α-cristobalite SiO2(101) with 4.9 NH2 per nm², etch step (*O)3SiF + HCl(g) → (*O)2SiClF + *OH (HCl breaking the Si-O back bond), 1.63 nm² cell by r2SCAN+rVV10 (remark: the surface is metastable, as it has a lower form) => length of the new Si-Cl bond in the product 2.04 Å, length of the new O-H bond in the product 0.97 Å